DFT results

When SiO₂ (Pna2₁, No. 33) is calculated with PBE, the unit cell dimension a is 5.133 Å, the cell parameter along the b axis is 7.110 Å, the lattice parameter c is 5.083 Å, the density is 2.152 g/cm³, the mean nearest-neighbour distance is 1.626 Å and the minimum first-shell distance around Si is 1.626 Å. Experimentally, SiO2 (amorphous, fused quartz) has a density of 2200 kg/m³ (298 K).

When ordered In₀.₂₅Ga₀.₇₅S (P3m1, No. 156) is calculated with PET-MAD-S 1.6+D3(BJ) (machine-learned potential), the frequency of the lowest Γ-point optical mode (negative values denote imaginary frequencies) is 15.85 cm⁻¹.